Within DFT-r2SCAN, YZnSn2 (P4/mmm) is found to have an ε<sub>2</sub> at 0.5 eV excluding the intraband (Drude) term of 88, an ε<sub>2</sub> at 0.75 eV excluding the intraband (Drude) term of 55, an ε<sub>2</sub> at 1 eV excluding the intraband (Drude) term of 35, an ε<sub>2</sub> at 1.25 eV excluding the intraband (Drude) term of 27, an ε<sub>2</sub> at 1.5 eV excluding the intraband (Drude) term of 23 and an ε<sub>2</sub> at 2 eV excluding the intraband (Drude) term of 18.
Within r2SCAN+rVV10, CaCoB (P4/nmm, No. 129) is found to have an ε<sub>2</sub> at 0.5 eV excluding the intraband (Drude) term of 57, an ε<sub>2</sub> at 0.75 eV excluding the intraband (Drude) term of 40, an ε<sub>2</sub> at 1 eV excluding the intraband (Drude) term of 32, an ε<sub>2</sub> at 1.25 eV excluding the intraband (Drude) term of 16, an ε<sub>2</sub> at 1.5 eV excluding the intraband (Drude) term of 12 and an ε<sub>2</sub> at 2 eV excluding the intraband (Drude) term of 9.7.